Calculated properties

La2Pt2O7 (lanthanum platinum oxide) [Fd-3m]
functional: HSE06
calculated E_gap: 2.5 eV

Na5P3Si [P21/c]
functional: HSE06
calculated E_gap: 2.0 eV

Sr2PuO5 (strontium plutonium oxide) [C2/c]
functional: r²SCAN
calculated E_gap: 0.9 eV

Ba2InTiO6 (barium indium titanium oxide) [Fm-3m]
functional: HSE06
calculated E_gap: 0.0 eV

Na2SO3 [P-3]
functional: HSE06
calculated E_gap: 6.4 eV

AsCs2Sb [Imm2]
functional: HSE06
calculated E_gap: 0.5 eV

BaMnF4 [I41/amd]
functional: HSE06
calculated E_gap: 5.1 eV

K4CuAuSb2 (potassium copper gold antimonide) [C2/m]
functional: r²SCAN+rVV10
calculated E_gap: 1.2 eV